DFT results

Calculations on polar orthorhombic (Pca21) HfO2 with Y on 6.25% of the cation sites and compensating vacancies on 1.56% of the O sites, with the dopants filling adjacent cation planes in turn, normal to the polar phase's b axis (stress-free, Hf30Y2O63 cell, single domain, axis 1 the long one and 3 along the polarization as counted from fluorite) with r2SCAN meta-GGA (remark: not checked against measurements) yield a piezoelectric constant e33 of -1.40 C/m², a piezoelectric constant e31 of -1.81 C/m², a piezoelectric constant e32 of -1.53 C/m², a piezoelectric constant e15 of -0.30 C/m² and a piezoelectric constant e24 of 0.57 C/m².